Calculated properties

* zirconium trialuminide [I4/mmm, no. 139], D023 structure, in shear on (001) along [110], other stresses relaxed: GGA-PBEsol (remark: the same calculation in r2SCAN missed its lab check) ideal shear strength τ_max (first peak of true stress vs. strain) 12.7 GPa
* Al3Pd2 [P-3m1, no. 164], D513 structure, in shear on (10-11) along [-12-10], other stresses relaxed: GGA-PBEsol (remark: the same calculation in r2SCAN missed its lab check; the indices depend on the axes' setting, which may be turned 180° about c from the usual one; in r2SCAN an instability sets in before the peak) ideal shear strength τ_max (first peak of true stress vs. strain) 12.9 GPa
* boron arsenide [F-43m, no. 216], under a constant hydrostatic pressure of 8 GPa, in shear on (111) along [11-2], other stresses relaxed, stress and strain counted from the hydrostatic state: GGA-PBEsol (remark: not checked against measurements; another distortion may set in much earlier) ideal shear strength τ_max (first peak of true stress vs. strain) 18.6 GPa, engineering shear strain at peak shear stress 45.5 %
* iridium dioxide [P4_2/mnm, no. 136], rutile-type structure, in shear on (010) along [001], other stresses relaxed: GGA-PBEsol (remark: the same calculation in r2SCAN missed its lab check; another distortion may set in much earlier) ideal shear strength τ_max (first peak of true stress vs. strain) 36.1 GPa
* BN [P63mc], wurtzite structure, in shear on (10-10) along [-12-10], other stresses relaxed: GGA-PBEsol (remark: the same calculation in r2SCAN missed its lab check) ideal shear strength τ_max (first peak of true stress vs. strain) 75.1 GPa
* carbon [P6_3/mmc, no. 194], graphitic structure, in shear on (10-10) along [-12-10], other stresses relaxed: optB88-vdW (remark: the same calculation in r2SCAN+rVV10 missed its lab check; in r2SCAN+rVV10 an instability sets in before the peak) ideal shear strength τ_max (first peak of true stress vs. strain) 105.8 GPa
* gallium antimonide [F-43m, no. 216], in shear on (111) along [1-10], other stresses relaxed: GGA-PBEsol (remark: the same calculation in r2SCAN missed its lab check) ideal shear strength τ_max (first peak of true stress vs. strain) 3.72 GPa
* tantalum monocarbide [Fm-3m, no. 225], in shear on (001) along [110], other stresses relaxed: GGA-PBEsol (remark: the same calculation in r2SCAN missed its lab check; in r2SCAN an instability sets in before the peak) ideal shear strength τ_max (first peak of true stress vs. strain) 36.6 GPa
* GeTe [R3m], polar rhombohedral structure, in shear on (0001) along [-12-10], other stresses relaxed: RPBE (remark: the same calculation in r2SCAN missed its lab check; the functionals may not fail in the same way; the crystal gives way abruptly) ideal shear strength τ_max (first peak of true stress vs. strain) 0.65 GPa
* silicon carbide [F-43m, no. 216], in shear on (110) along [1-10], other stresses relaxed: RPBE (remark: the same calculation in r2SCAN missed its lab check; another distortion may set in much earlier) ideal shear strength τ_max (first peak of true stress vs. strain) 37.4 GPa
* titanium disilicide [Cmcm, no. 63], C49 structure, axes a < c < b, in shear on (001) along [100], other stresses relaxed: r²SCAN (remark: this method missed its lab check; in r2SCAN an instability sets in before the peak) ideal shear strength τ_max (first peak of true stress vs. strain) 18.4 GPa, theoretical shear strength normalised by the shear modulus 0.130
* MoP [P-6m2], WC-type structure, in shear on (10-10) along [-12-10], other stresses relaxed: GGA-PBEsol (remark: the same calculation in r2SCAN missed its lab check) ideal shear strength τ_max (first peak of true stress vs. strain) 15.4 GPa
* cadmium telluride [F-43m, no. 216], in shear on (110) along [1-10], other stresses relaxed: r²SCAN (remark: this method missed its lab check; in r2SCAN an instability sets in before the peak) ideal shear strength τ_max (first peak of true stress vs. strain) 3.44 GPa, theoretical shear strength normalised by the shear modulus 0.405
* indium(III) phosphide [F-43m, no. 216], periodically ordered alloy containing 1 Al_In per 8 In lattice sites, neutral In7AlP8 cell of symmetry F-43m, in shear on (111) along [11-2], other stresses relaxed: GGA-PBEsol (remark: not checked against measurements; earlier instabilities weren't tested) ideal shear strength τ_max (first peak of true stress vs. strain) 4.12 GPa, engineering shear strain at peak shear stress 31.5 %, change in ideal shear strength relative to the pure host 3.6 %
* platinum dialuminide [Fm-3m, no. 225], fluorite-type structure, in shear on (111) along [11-2], other stresses relaxed: r²SCAN (remark: this method missed its lab check; in r2SCAN an instability sets in before the peak) ideal shear strength τ_max (first peak of true stress vs. strain) 12.9 GPa, theoretical shear strength normalised by the shear modulus 0.325
* V2AlC [P63/mmc], MAX-phase structure, in shear on (10-10) along [-12-10], other stresses relaxed: RPBE (remark: the same calculation in r2SCAN missed its lab check) ideal shear strength τ_max (first peak of true stress vs. strain) 22.6 GPa